DFT results

* near-interface H interstitial in Si3N4/Si(111), 2.4 Å on the Si side of interface 1, coordinated by 1 Si at charge +1 and by 1 Si at charge -1: hybrid DFT (HSE06) (remark: one site in one model) total spin magnetization in charge state -1 0.00 Bohr magnetons, distance from the H atom to its nearest bonded neighbor, Si, in the -1 charge state 1.641 angstrom, IAO partial charge on H (charge state -1) -0.23 e